Ba3MgAg2 (P4/mmm), (110) surface, 11.4 Å film; r2SCAN+SOC; E_vac − E_F: 2.3 eV
Al5Ni3Pt2 (P4/mmm), (101)-oriented surface, 5.8 Å thick layer; r2SCAN; E_vac − E_F: 4.2 eV
Al3CoSc2 (P63/mmc), (10-10)-oriented surface, 13.6 Å thick layer; r2SCAN; E_vac − E_F: 3.6 eV
ordered Hf0.8Zr0.2S1.6Te0.4, 2D form; PBEsol; E_vac − E_F: 5.1 eV
C3NNb2Ti2 (R-3m), (11-20)-oriented surface, 6.2 Å thick layer; r2SCAN+SOC; E_vac − E_F: 3.8 eV
Sc4PdIn3 (P4/mmm), (110) surface, 11.6 Å film; r2SCAN+D3(BJ); E_vac − E_F: 3.8 eV
Ni4Ta3 (I4/mmm), (100)-oriented surface, 6.3 Å thick layer; HSE06; E_vac − E_F: 4.0 eV
Pt2RuSc3 (P4/mmm), (110)-oriented surface, 7.0 Å thick layer; optPBE-vdW; E_vac − E_F: 4.2 eV
Ni3Fe (P4/mmm), (110) surface, 3.5 Å film; PBEsol; E_vac − E_F: 4.9 eV
CN2Ti3 (Cmcm), (110)-oriented surface, 8.0 Å thick layer; rVV10; E_vac − E_F: 3.9 eV
Mg2Rh, (110) film, about 11 Å thick, with In for the outermost Mg; rMS-RPBEl; E_vac − E_F: 4.3 eV
Nb8Mn (I4/mmm), (100) surface, 14.5 Å film; optB88-vdW; E_vac − E_F: 3.4 eV
CoPt2Rh (R-3m), (11-20)-oriented surface, 6.7 Å thick layer; r2SCAN (remark: doubtful); E_vac − E_F: 4.8 eV
half-Heusler GeNiZr (F-43m), (110)-oriented surface, 6.2 Å thick layer; HSE06; E_vac − E_F: 4.0 eV
GeSc, (001) slab, ≈10 Å thick, Sc → Y substitution at the outermost Sc sites; r2SCAN; E_vac − E_F: 2.7 eV
O4WZr (I41/amd), (110)-oriented surface, 7.0 Å thick layer; r2SCAN; E_vac − E_F: 3.2 eV